First-principles data

Within HSEsol+SOC, the (110) surface of Ta2Co2AlSb [I-42d] (10.2 Å film) is found to have a VBM depth below vacuum of 4.45 eV.
Within PBEsol, Pb<sub>In</sub> in a sheet of InSbSe<sub>3</sub> (14.3% Pb) (remark: doubtful) is found to have a VBM depth below vacuum of 5.24 eV.
Within r²SCAN+D3(BJ)-ATM, the (001) facet of tetragonal Ti<sub>2</sub>TaO<sub>6</sub> [P4<sub>2</sub>/mnm] (8.9 Å film) is found to have a VBM depth below vacuum of 3.87 eV.
The (010) surface of InAuAs2 [C2/m] (3.7 Å film) was studied in r²SCAN+SOC, where its VBM depth below vacuum equals 4.69 eV.